DFT results

Calculations on one S atom captured by the C monovacancy in tungsten monocarbide (WC) (P-6m2) with r2SCAN meta-GGA (remark: not checked against measurements) yield a log₁₀(N_vac/N_host) for a trapped S fraction of 0.5 at T = 100 °C of -103.1, a log₁₀(N_vac/N_host) for a trapped S fraction of 0.5 at T = 400 °C of -56.9 and a log₁₀(N_vac/N_host) for a trapped S fraction of 0.5 at T = 800 °C of -35.4.